Calculated properties

Hg2SnGeAs2P2 in C2, monoclinic, superlattice, 1/1 stacking / DFT (PBEsol) / calculated band gap 0.00 eV